Simulation summary

LaYInGa (#216) by GGA-PBEsol => formation energy per atom -0.54 eV/atom
IrCoZn<sub>6</sub> (#25), magnesium substituting for zinc (site 1 of 4), 1 in 24 by BEEF-vdW => near-Fermi-level density of states (DOS, window half-width ≈ 0.4 eV) 0.441 states/eV per atom
Sr<sub>2</sub>Pt<sub>4</sub>Al<sub>3</sub>Si (#21), cadmium substituting for aluminum (4-fold site), 1 in 9 by r²SCAN => substitutional energy 1.09 eV
InGa<sub>2</sub>As<sub>2</sub>Sb (100) surface (#119), 8.4 Å film by optPBE-vdW => computed smallest direct gap 0.575 eV